F on O's site next to a vacancy of N in Si2N2O [Cmc21] (charge +1, spin 1/2, about C1 symmetry, nucleus: Si with 1 O at 1.60 Å and 2 N at 1.70 to 1.73 Å, 3.2 Å from the atom with the most spin) was studied in PBEsol on HSE06 geometries (remark: this charge is never the stable one), where its Voronoi atomic spin population ρ equals 0.223 electrons.
Within transition-state theory with Eckart tunneling on r2SCAN-D4//ωB97X-D3(BJ), the gas-phase reaction MoOCl4 + Si(NH2)(OSiH3)3 → MoO(NH2)Cl3 + SiCl(OSiH3)3 (second reactant: a molecular model of an amino group on oxide; surface modeled: silicon oxynitride) (remark: not checked against measurements) is found to have a log₁₀ of the second-order rate constant (cm³ molecule⁻¹ s⁻¹) in the infinite-pressure limit at 100 °C of -22.3, a log₁₀ of the second-order rate constant (cm³ molecule⁻¹ s⁻¹) in the infinite-pressure limit at 200 °C of -21.4, a log₁₀ of the second-order rate constant (cm³ molecule⁻¹ s⁻¹) in the infinite-pressure limit at 300 °C of -20.7 and a log₁₀ of the second-order rate constant (cm³ molecule⁻¹ s⁻¹) in the infinite-pressure limit at 400 °C of -20.3.
Within r2SCAN molecular dynamics, one impact of a neutral 25 eV F atom on fluorinated m-HfO₂(1̄11) (18.3 F/nm²) (incident along the normal, on a line that passes 1.14 Å from F 1.0 Å above the top and 1.30 Å from Hf 0.5 Å below the top, slab at 0 K) (remark: one trajectory, not a mean) is found to have a maximum recoil energy of any F target atom of 4.02 eV.
Within r2SCAN on r2SCAN+rVV10 geometries, a surface O atom (bonded to Si, and to Mo of the adsorbate; 0.3 Å below the adsorbate-free surface's top heavy atom) beside the adsorbed product of the step O-MoCl4* + MeOH → O-MoCl3(OMe)* + HCl (earlier: MoCl5 binds at O-H and loses Cl as HCl) on SiO₂(101) (α-cristobalite, single SiOH: 4.9 nm⁻²) (0.61 nm⁻² coverage) (remark: the product may have lower forms) is found to have a Q_Bader of O (ground state) of -1.30 e and a Bader charge on core-ionised O, counting the hole's positive charge of -0.81 e.
Ir₆₅C₃₅ in amorphous form (quenched from the melt) was studied in LDA on PBEsol geometries (remark: some light atoms bonded to each other; a learned potential made the glass), where its N(E_F) equals 0.58 states/(eV atom).
3L WS₂/MoS₂/WS₂ (AbA BcB AbA, bottom → top) (anion positions in capital letters, lowest plane first, strained to remove the lattice mismatch) was studied in r2SCAN+rVV10 (remark: not checked against measurements), where its electron transfer into layer 2 from the underlying layer 1 equals 2.59 ×10¹² cm⁻² and its electron transfer into layer 3 from the underlying layer 2 equals -2.59 ×10¹² cm⁻².
Within HSE06, the Li_Si defect in beta-silicon nitride [P6₃/m] (remark: the carriers may be the host's own; a charge may not be stable) is found to have a q_max (stable charge states) of 3 e.
Within transition-state theory on r2SCAN+rVV10, a single Cu adatom on W(110) with Zn in a quarter of its top layer (remark: not checked against measurements; the added element's arrangement is assumed; the prefactor is assumed, and may be tenfold off) is found to have a Γ_ex per path for adatom exchange with a surface atom at 25 °C of 4.2 s⁻¹, a Γ_ex per path for adatom exchange with a surface atom at 100 °C of 880 s⁻¹, a Γ_ex per path for adatom exchange with a surface atom at 250 °C of 390000 s⁻¹ and a Γ_ex per path for adatom exchange with a surface atom at 400 °C of 1.1e+07 s⁻¹.
Within r2SCAN, the C_O–Sn_Ga pair in β-gallia (charge +1, at a 3-fold site of O and a 6-fold site of Ga, Cs symmetry, atom: the defect's C, with 1 O, 2 Ga and 1 Sn as neighbours) is found to have an Einstein frequency along the stiffest axis (all other atoms fixed) of 809 cm-1, a second-highest vibrational wavenumber from the single-atom partial Hessian (all other atoms frozen) of 759 cm-1 and an Einstein wavenumber along the softest principal axis (all other atoms fixed) of 614 cm-1.
[001](010) slip in tin [I4₁/amd] was studied in r2SCAN, where its magnitude of the slip vector equals 3.188 angstrom.
HfNi3 [R-3m] (r2SCAN structure) was studied in PBEsol + Boltzmann transport with a constant relaxation time (remark: the same calculation in r2SCAN missed its lab check on Hall coefficients for a constant mean free path; the mean Hall coefficient's sign depends on the scattering that is assumed; so anisotropic that a polycrystal's value can lie far from the mean), where its ordinary R_H (B ∥ a, B → 0, 295 K) equals 6.46 ×10⁻¹⁰ m³/C, its low-field ordinary Hall coefficient R_H at 295 K for B ∥ c equals 34.7 ×10⁻¹⁰ m³/C and its ordinary Hall effect (OHE) coefficient averaged over orientations at 295 K (weak field, negative for electrons) equals 15.9 ×10⁻¹⁰ m³/C.
Within HSE06, the N_O defect in a-In-Ga-Zn-O with a cation ratio of In:Ga:Zn = 2:1:1 (oxygen position formerly bound to gallium (1.84 Å), zinc (1.86 Å) and indium (2.14 Å)) (remark: a learned potential made the glass; not checked against measurements, and a related check on crystals missed; a single hole may be bound too weakly; one site in one model; includes a lasting rearrangement of the glass) is found to have a (0/+1) level's depth below the conduction band minimum of 0.11 eV and a (0/+1) level relative to the valence band maximum of 2.28 eV.
LaRhGe₂ [Cmcm] (crystal structure from r2SCAN, cell edges c, a, b in order of increasing length) was studied in r2SCAN, where its Sharvin conductance per unit area through the (111) plane equals 0.589 ×10¹⁵ S/m².
a free-standing (001) film of 4 cation layers cut from monoclinic (P21/c) Hf0.5Zr0.5O2 (Hf and Zr in alternate planes, bare) was studied in HSE06 on r2SCAN+rVV10 geometries (remark: this method missed its lab check; the k-mesh can miss a band edge), where its ionisation energy from the bulk band edge (face with the higher vacuum level) equals 8.46 eV and its ionisation energy I from bulk E_v at the face with lower E_vac equals 8.41 eV.
Within r2SCAN, titanium mononitride [Fm3̄m] ((100) equi-biaxial tensile straining with free Poisson relaxation perpendicular to the plane) (remark: past the first instability in r2SCAN) is found to have an effective elastic constant of the slowest sound wave at a biaxial strain of 6% of 108.6 GPa, an effective elastic constant of the slowest sound wave at a biaxial strain of 8% of 79.0 GPa and an effective elastic constant of the slowest sound wave at a biaxial strain of 12% of 25.8 GPa.
An In atom (bonded to 5 O; 3.44 Å from the defect) at an O vacancy (charge +2; the missing O was bonded to 1 In and 2 Ga; nearest metals In at 1.9 Å, Ga at 2.0 Å, Ga at 2.1 Å, In at 3.3 Å and In at 3.4 Å) in amorphous oxide of In and Ga in the atomic ratio 1:2 was studied in r2SCAN (remark: not checked against measurements; a learned potential made the glass; includes a lasting rearrangement of the glass; without the cell's charged background, about 0.2 eV higher per unit of positive charge; with the core hole its sign may differ), where its initial-state In 1s core-level binding energy shift relative to the In average in the defect-free film equals 0.72 eV and its In 1s BE shift (initial state only, same atom, defective minus pristine) equals 0.46 eV.
perovskite SrTiO₃ with 7 Ti replaced by Zr in a supercell of 8 formula units (one SQS realization, zero-stress geometry, s.g. P1̄) was studied in r2SCAN+rVV10 (remark: not checked against measurements), where its effective coordination number (ECN) of zirconium equals 6, its largest deviation of Zr from its ideal lattice site equals 0.00 angstrom, its mean Ti–X distance (X = bonded atom) equals 1.992 angstrom, its minimum first-shell bond length R_min of Ti equals 1.989 angstrom, its effective coordination number (ECN) of titanium equals 6 and its largest deviation of Ti from its ideal lattice site equals 0.00 angstrom.
An O atom (bonded to 1 In and 3 Zn; 3.96 Å from the defect) at interstitial H (charge -1; as a hydroxyl; nearest metals Ga at 2.5 Å, In at 2.7 Å, Ga at 2.8 Å, In at 3.0 Å and Zn at 3.1 Å) in amorphous In-Ga-Zn-O (In:Ga:Zn = 1:1:2) was studied in LAK on r2SCAN geometries (remark: such values missed their lab check; a learned potential made the glass; the structure isn't a minimum in HSE06; metals trap two of the electrons, and in HSE06 such forms are almost never as stable as charge +1; includes a lasting rearrangement of the glass), where its ¹⁷O NMR quadrupolar coupling parameter C_Q equals 0.66 MHz.
Within rev-vdW-DF2//r2SCAN+rVV10, the reaction H(g) → H(surface) on initially bare Al(110), after adsorbing 1.1 H per nm² (0.90 nm² cell) (remark: r2SCAN+rVV10 missed its lab check) is found to have a mean differential reaction energy over the range from zero to this coverage of -2.36 eV.
the gas-phase dissociative electron attachment e⁻ + SiMe2(SiMe3) → SiMe(SiMe3)⁻ + CH3 was studied in r2SCAN-D4//ωB97X-D3(BJ) (remark: not checked against measurements), where its thermodynamic threshold energy at 0 K equals 1.68 eV.
CHOH(ads) → HCO(ads) + H(ads) on Al-terminated Al₃Ta(110) was studied in rev-vdW-DF2 (remark: this method missed its lab check), where its reaction barrier measured from the adsorbed reactant equals 0.91 eV.
Within r2SCAN+rVV10//rev-vdW-DF2, the reaction Mo(N(CH3)2)4* → Mo(N(CH3)2)3* + N(CH3)2* on Si-terminated hexagonal MoSi2(10-11) (remark: the same calculation in rev-vdW-DF2 missed its lab check; the saddle has no imaginary mode on a rigid slab; further bonds break past the saddle) is found to have a reaction barrier measured from the adsorbed reactant of 0.10 eV and an E_TS − E(gas-phase reactant) of -2.79 eV.
Within rev-vdW-DF2, CHCCHCCCH* → CHCCCHCC* + H* on Ru(101̄1) (remark: this method missed its lab check) is found to have a reaction barrier measured from the adsorbed reactant of 0.78 eV.
polar orthorhombic (Pca21) ZrO2 with Sc on 6.25% of the cation sites and compensating vacancies on 1.56% of the O sites ((111) film at -1% biaxial strain, one quasi-random Zr30Sc2O63 cell) was studied in r2SCAN (remark: not checked against measurements), where its calculated band gap (counting any defect levels) equals 3.85 eV.